SiMe2(NMe2)2 adsorbed on bare Co(0001) (coverage 1.19 × 10¹⁴ cm⁻², molecular state) was studied in r²SCAN+rVV10, where its shortest N(adsorbate)-Co(surface) bond length equals 2.25 Å, its largest Si-N bond length change upon adsorption equals 0.063 Å, its largest C-N bond length change upon adsorption equals 0.038 Å and its largest Si-C bond length change upon adsorption equals -0.016 Å.